formula	space group	system	method	remark	result
Zr3SeS5	#146	biaxially strained by -1% in the (0001) plane	HSE06+D3	-	lowest optical phonon frequency at Γ (imaginary shown as negative) 66.15 1/cm
Cd2SiGePAs3	#1	-	DFT-r2SCAN	-	lowest optical phonon frequency at Γ (imaginary shown as negative) 52.41 1/cm
WO3	Pm-3m	-	HISS+SOC	-	lowest optical phonon frequency at Γ (imaginary shown as negative) -294.5 1/cm
BaBiO2Cl	#107	-	DFT-PBEsol	-	lowest optical phonon frequency at Γ (imaginary shown as negative) 73.54 1/cm; ε_∞ (isotropic average) 4.841; directionally averaged long-wavelength refractive index 2.200; signed birefringence (n_ε − n_ω) -0.234
herzenbergite (SnS)	-	uniaxial strain ε = -2.25% along [010]	DFT-r2SCAN	-	lowest optical phonon frequency at Γ (imaginary shown as negative) 37.28 1/cm
Tl2VF6	#225	uniaxial strain ε = +0.8% along [111]	DFT-r2SCAN	doubtful: the cells may be in different spin or electronic states, so their differences needn't come from the stated change	lowest optical phonon frequency at Γ (imaginary shown as negative) -850.7 1/cm
ScCu4Cd	F-43m	on the lattice of ScCu4In	DFT-r2SCAN	-	lowest optical phonon frequency at Γ (imaginary shown as negative) 114.1 1/cm
Mg2Si2GeO8	#5	-	MACE-MPA-0+D3(BJ) (machine-learned potential)	-	lowest optical phonon frequency at Γ (imaginary shown as negative) 191.5 1/cm
La2SeF2Cl2	#166	uniaxial strain ε = -1.2% along [1-100]	rVV10	-	lowest optical phonon frequency at Γ (imaginary shown as negative) 54.27 1/cm
LaIrSiC	#129	-	DFT-PBEsol	-	lowest optical phonon frequency at Γ (imaginary shown as negative) 83.61 1/cm; phonon-induced electrical resistivity parallel to the basal plane at room temperature 33.02 μΩ-cm; 300 K lattice-scattering resistivity along c 22.11 μΩ-cm; electron-phonon coupling strength λ 0.178; electron mean free path λ (300 K) 17.17 nm
MgZrIrCo	#216	biaxially strained by -1.5% in the (110) plane	HSE12	-	lowest optical phonon frequency at Γ (imaginary shown as negative) 192.7 1/cm
Mg4RhAg	P4/mmm	at 1.5 GPa	PET-OMAD-S (machine-learned potential)	-	lowest optical phonon frequency at Γ (imaginary shown as negative) 67.75 1/cm
InSbS3	Cmc21	-1.2% uniaxial strain along [010]	PET-OMat-S+D3(BJ) (machine-learned potential)	-	lowest optical phonon frequency at Γ (imaginary shown as negative) 37.43 1/cm
hexagonal ZrO	#189	applied [0001]–[1-100] shear of +5.4%	HSE03	-	lowest optical phonon frequency at Γ (imaginary shown as negative) 190.8 1/cm
Cd3Zn2Se2Te3	#160	biaxially strained by +1.5% in the (0001) plane	DFT-PBEsol	-	lowest optical phonon frequency at Γ (imaginary shown as negative) 23.95 1/cm
LaPd2Al	R-3m	-	DFT-HSE06	-	lowest optical phonon frequency at Γ (imaginary shown as negative) 88.05 1/cm
LaYRu2Co2B4	#21	uniaxial strain ε = +0.75% along [100]	DFT-PBEsol	-	lowest optical phonon frequency at Γ (imaginary shown as negative) 115.7 1/cm
TiPtAuAg	I-4m2	-	DFT-PBEsol	-	lowest optical phonon frequency at Γ (imaginary shown as negative) 96.74 1/cm; phonon-induced electrical resistivity parallel to the basal plane at room temperature 46.81 μΩ-cm; 300 K lattice-scattering resistivity along c 101.8 μΩ-cm; electron-phonon coupling strength λ 0.315; electron mean free path λ (300 K) 8.606 nm
Ar	#223	1.5 GPa	HSE06+D3	doubtful: two programs disagree under rVV10	lowest optical phonon frequency at Γ (imaginary shown as negative) 44.57 1/cm
TiAgZnGa	#47	-	DFT-PBEsol	-	lowest optical phonon frequency at Γ (imaginary shown as negative) 96.61 1/cm
Pt3CuAl2	#156	-	PET-MAD-S 1.6 (machine-learned potential)	-	lowest optical phonon frequency at Γ (imaginary shown as negative) 45.14 1/cm
Ti2ZrVGe2	#115	biaxially strained by -0.5% in the (001) plane	DFT-r2SCAN	-	lowest optical phonon frequency at Γ (imaginary shown as negative) 112.9 1/cm
BaMg2H6	#123	-	AM05+SOC	-	lowest optical phonon frequency at Γ (imaginary shown as negative) 155.6 1/cm
ZrTiNi2Ge4	#99	5 GPa	DFT-r2SCAN	-	lowest optical phonon frequency at Γ (imaginary shown as negative) 102.7 1/cm